Simulation summary

Compound, Space group, System, Theory, Remark, Result
zinc-blende GaAs, F4̄3m, "point defect Hf(Ga), neutral, 1 unpaired electron, 1e20 defects/cm³", r²SCAN + T-matrix and Boltzmann transport, this method missed its lab check; leaves out scattering by the defect's spin or reorientation; the force constants are rough; sensitive to a small gap between the defect's levels, mean phonon-defect scattering rate from the force-constant change alone (0.5 THz) 0.12 ns⁻¹; mean phonon-defect scattering rate from the force-constant change alone (1 THz) 2.2 ns⁻¹; mean phonon-defect scattering rate from the force-constant change alone (1.5 THz) 14 ns⁻¹; mean phonon-defect scattering rate from the force-constant change alone (2 THz) 73 ns⁻¹; mean phonon-defect scattering rate from the force-constant change alone (3 THz) 48 ns⁻¹; mean phonon-defect scattering rate from the force-constant change alone (4 THz) 3.7 ns⁻¹
Si-I, -, "point defect I(Si), charge +2, 1 unpaired electron, no free-carrier scattering, 1e20 defects/cm³", PBEsol (partly with r²SCAN force constants) + T-matrix and Boltzmann transport, "the same calculation in r2SCAN missed its lab check on dopants that give free carriers; leaves out scattering by the defect's spin or reorientation; from a small supercell, whose images affect the defect strongly", mean phonon-defect scattering rate from the force-constant change alone (1 THz) 0.54 ns⁻¹; mean phonon-defect scattering rate from the force-constant change alone (1.5 THz) 3.3 ns⁻¹; mean phonon-defect scattering rate from the force-constant change alone (2 THz) 16 ns⁻¹; mean phonon-defect scattering rate from the force-constant change alone (3 THz) 210 ns⁻¹; mean phonon-defect scattering rate from the force-constant change alone (4 THz) 130 ns⁻¹; mean phonon-defect scattering rate from the force-constant change alone (6 THz) 140 ns⁻¹
ZnInGaO4, R3m, "K on In's site, ordered model, charge -2, no free-carrier scattering, 1e20 defects/cm³", PBEsol (partly with r²SCAN force constants) + T-matrix and Boltzmann transport, "the same calculation in r2SCAN missed its lab check on dopants that give free carriers; the defect's scattering is probably a little low; the real, disordered material conducts heat much less well", mean phonon-defect scattering rate from the force-constant change alone (0.5 THz) 0.032 ns⁻¹; mean phonon-defect scattering rate from the force-constant change alone (1 THz) 0.57 ns⁻¹; mean phonon-defect scattering rate from the force-constant change alone (1.5 THz) 45 ns⁻¹; mean phonon-defect scattering rate from the force-constant change alone (2 THz) 8.5 ns⁻¹; mean phonon-defect scattering rate from the force-constant change alone (3 THz) 68 ns⁻¹; mean phonon-defect scattering rate from the force-constant change alone (4 THz) 69 ns⁻¹
wurtzite ZnO, -, "point defect Pb(Zn), neutral, 1e20 defects/cm³", PBEsol (partly with r²SCAN force constants) + T-matrix and Boltzmann transport, the same calculation in r2SCAN missed its lab check, mean phonon-defect scattering rate from the force-constant change alone (1.5 THz) 23 ns⁻¹; mean phonon-defect scattering rate from the force-constant change alone (2 THz) 130 ns⁻¹; mean phonon-defect scattering rate from the force-constant change alone (3 THz) 46 ns⁻¹; mean phonon-defect scattering rate from the force-constant change alone (4 THz) 35 ns⁻¹